Density: theory against experiment

orthorhombic NdCoO3 (Pnma)
- expt.: 7.738 g/cm³ (perovskite, from unit-cell volume)
- calculated, DFT (PBE): 7.51 g/cm³
- calculated, r²SCAN+U: 7.74 g/cm³
- calculated, DFT (r2SCAN): 7.75 g/cm³

UNiGa (P-62m)
- expt.: 11.6 g/cm³ (300 K)
- calculated, DFT (PBEsol): 12.49 g/cm³
- calculated, DFT (r2SCAN): 11.7 g/cm³

Ca3Al2(SO4)(OH)2F8·2H2O (C2/c)
- expt.: 2.738 g/cm³ (creedite, single crystal, calculated from X-ray cell)
- calculated, DFT (r2SCAN): 2.75 g/cm³

Mn2TeO6 (P42/mnm)
- expt.: 5.72 g/cm³ (trirutile, powder, X-ray density)
- expt.: 5.69 g/cm³ (trirutile, powder, 293 K, pycnometry)
- calculated, r²SCAN+rVV10: 5.74 g/cm³
- calculated, DFT (PBE): 5.65 g/cm³
- calculated, DFT (PBEsol): 5.857 g/cm³
- calculated, DFT (r2SCAN): 5.69 g/cm³
- calculated, hybrid DFT (HSE06): 5.65 g/cm³
- calculated, r²SCAN+U: 5.61 g/cm³